DFT results

Crystal & Space group & Case & Method & Difference between the largest and the smallest expansion along the cell's axes, from 300 K to 1600 K, in dynamics under a universal potential [10⁻⁶/K] \\
\hline
TiVSi4 & P6422 & temperature: 1600 & PET-MAD & 4.1 \\
LiSi$_3$N$_4$ & Cmc2$_1$, orthorhombic & temperature: 1600 & PET-MAD & 7.7 \\